An O atom (neighbours Ga at 1.82 Å (which has 3 O), Zn at 1.88 Å (4 O), Zn at 1.93 Å (4 O); 3.35 Å from the defect) at an O vacancy (charge +1; the missing O was bonded to 2 Ga and 1 Zn; nearest metals Ga at 1.8 Å, Zn at 2.1 Å, Ga at 2.6 Å, Zn at 3.2 Å and Ga at 3.5 Å) in amorphous GaZnO_x (Ga/Zn = 1/1) was studied in LAK on r2SCAN geometries (remark: not checked against measurements; a learned potential made the glass; this form is never the stable one in HSE06), where its isotropic ¹⁷O hyperfine coupling equals -51.6 MHz, its principal ¹⁷O hyperfine value (smallest in size) equals -40.2 MHz, its principal ¹⁷O hyperfine value (middle in size) equals -40.3 MHz and its principal ¹⁷O hyperfine value (largest in size) equals -74.3 MHz.
the gas-phase reaction Se(SiMe3)2 → Se(SiMe3) + SiMe3 was studied in PBE0-D3(BJ), where its Se-Si distance to the leaving ligand in the reactant equals 2.290 Å, its total Wiberg-Mayer bond order to the leaving ligand equals 0.94, its relaxed force constant of the bond that breaks equals 187 N/m, its Bader charge on the leaving ligand in the reactant equals 0.65 e and its electronic dissociation energy to unrelaxed fragments equals 357 kJ/mol.
Within r2SCAN+rVV10, rock salt Al0.67Sc0.33N with Zn on 18.8% of the cation sites and compensating vacancies on 6.25% of the N sites (stress-free, one quasi-random Al23Sc16Zn9N45 cell) (remark: not checked against measurements) is found to have a lattice constant a of 4.268 Å.
Within r2SCAN+rVV10, the reaction B-N + H2O → B-OH + H-N of one molecule with one B-N bond in amorphous SiBCN with 8 at.% H (Si28B24N54C8H10 model) (for a typical B–N bond of 1.49 Å, with 2 N and 1 C neighbors on the attacked B and 1 B and 2 Si on the leaving N, whose other bonds make angles of 104° and 129° with this bond) (remark: this method missed its lab check on reaction energies; the glass is a bond-switching model; this glass's gap and easiest reactions may be those of defects) is found to have a free energy of reaction (each gas at 1 bar, 25 °C) of -0.22 eV, a free energy of reaction (each gas at 1 bar, 400 °C) of 0.41 eV and a free energy of reaction (each gas at 1 bar, 900 °C) of 1.20 eV.